Task: estimate the PBE0 result for Na2CrO4 (Cmcm, #63).
Answer: calculated band gap 4.96 eV

Task: estimate the DFT (PBEsol) result for a (100) slab of TiAl3-type Pd3In (I4/mmm, #139) (8.2 Å thick).
Answer: surface energy 1.63 J/m2

Task: estimate the DFT (PBEsol) result for Bi2P2Te3 (C2/m).
Answer: volume 26.9 Å³/atom

Q: What does optB88-vdW give for HfGeO4 (P2/c, #13) (remark: doubtful)?
A: The hole mass (harmonic mean over directions) is 2.574 m_e.

Task: estimate the DFT-LDA result for a (001) slab of Sc2AlN3 (Cmcm, #63) (4.3 Å thick).
Answer: surface energy 1.33 J/m2

In experiments on NbN (P63/mmc), a = 2.97, c = 5.55 Å (δ').
Task: estimate the DFT (PBEsol) result for delta′-NbN (P6_3/mmc, #194).
Answer: lattice constant a 2.959 Å and lattice constant c 5.509 Å

Q: What does DFT (r2SCAN) give for a neutral Al-on-Ga antisite (4-fold site) in GaAlNAs (P3m1) (32-atom cell)?
A: The density of states within about 0.4 eV of the Fermi level is 0.074 states/eV per atom.

Task: estimate the DFT-LDA result for a slab model of the (001) surface of Ru (approx. thickness 10 Å, Cu instead of the outermost Ru).
Answer: calculated band gap 0.00 eV

Q: What does PBE+D3(BJ) give for 1T-NbS2?
A: The density of states within about 0.2 eV of the Fermi level is 0.543 states/eV per atom and the mean Fermi velocity is 4.827 10⁵ m/s.

Task: estimate the SCAN result for Sc4InAlBN7 (Cm, #8).
Answer: calculated band gap 0.35 eV

Task: estimate the DFT (PBE) result for a (11-20) slab of CoFe (P-6m2, #187) (6.1 Å thick) (remark: doubtful).
Answer: work function 4.46 eV

Task: estimate the DFT (r2SCAN) result for Zn3CdSe4 (P-43m, #215) (remark: doubtful: it includes the strain energy of another functional's geometry).
Answer: formation energy -0.80 eV/atom

Q: What does vdW-DF give for a (110) slab of CoSbO4 (Imma, #74) (8.4 Å thick)?
A: The electron affinity is 5.43 eV.

Q: What does DFT (PBEsol) give for C substituting for N in ScGa2AlN4 (P-42m) (25% C)?
A: The lattice constant a is 4.623 Å, the lattice constant c is 4.565 Å, the mean distance from the doped site to its 4 nearest neighbours is 2.032 Å and the change in volume per atom is 2.915 %.

Q: What does DFT (PBE) give for LiLa5Si4 (Amm2, #38) (remark: doubtful: the cell and its end members may not have kept one structure)?
A: The energy of mixing from La3Si2 and Li3Si2 in the P4/mbm structure is 31.67 meV/atom.

Q: What does DFT-LDA give for a sheet of Hf2TiSe6 (R-3) (1 layer)?
A: The density of states within about 0.2 eV of the Fermi level is 0.140 states/eV per atom.

Task: estimate the revPBE result for a (110) slab of zinc-blende SiC (H-capped slab of thickness 7.7 Å).
Answer: ionization potential 5.07 eV

Q: What does DFT-LDA give for neutral antisite Ge on the Si sublattice (site 9 of 10) in Ge2Si5 (P1, #1) (28-atom supercell, Si-rich conditions) (remark: doubtful: it includes the strain energy of another functional's geometry)?
A: The formation energy is -0.06 eV.

Task: estimate the DFT (r2SCAN) result for a sheet of HfZrS4 (C2/m) (2 layers).
Answer: ionization potential 6.73 eV

Task: estimate the DFT (r2SCAN) result for the (100) surface of Mn2Sb (P4/nmm) (9.7 Å film) (remark: not the ground state; doubtful: the cells may differ in a second way, such as a distortion that only some of them made, so their differences needn't come from the stated change).
Answer: work function 4.11 eV

Q: What does DFT-LDA give for a slab model of the (110) surface of Pt2CdZn (approximately 8 Å thick)?
A: The work function is 4.90 eV.

Q: What does DFT (PBEsol) give for a (100) slab of YSc2InN4 (I4/mmm, #139) (4.6 Å thick)?
A: The surface energy is 0.98 J/m2.

Q: What does DFT-LDA give for a (11-20) slab of MgHgS2 (R3m, #160) (4.1 Å thick)?
A: The ionization potential is 6.29 eV.

Task: estimate the DFT (PBEsol) result for GeSi5 (Imm2, #44).
Answer: volume 20.4 Å³/atom

Q: What does PBE+D3(BJ) give for SnHgSeTe (R3m)?
A: The volume is 32.7 Å³/atom.

Q: What does DFT (PBEsol) give for a (100) slab of CrB-type ScSi (Cmcm, #63) (7.9 Å thick)?
A: The surface energy is 2.06 J/m2.

Task: estimate the revPBE result for a sheet of NbMoS4 (Cm) (3 layers).
Answer: work function 5.98 eV

Q: What does DFT (r2SCAN) give for a (100) slab of MoNi3 (Pmmn, #59) (4.2 Å thick) (remark: doubtful: it includes the strain energy of another functional's geometry)?
A: The surface energy is 2.39 J/m2.

Task: estimate the DFT (PBE) result for the neutral H interstitial in CaWO4 (I4_1/a, #88) (24-atom simulation cell).
Answer: largest shift of a host atom 0.497 Å

Q: What does MACE-MPA-0 (machine-learned potential) give for a (010) slab of Ge5STe4 (Cm, #8) (8.1 Å thick)?
A: The surface energy is 0.20 J/m2.

Task: estimate the r²SCAN+rVV10 result for the (010) surface of TaNbAsP (Imm2) (6.8 Å film).
Answer: density of states within about 0.2 eV of the Fermi level 0.465 states/eV per atom

Task: estimate the DFT (r2SCAN) result for a neutral Cr interstitial in CrF3 (R-3c, #167) (32-atom simulation cell).
Answer: net spin moment of the cell 30 μB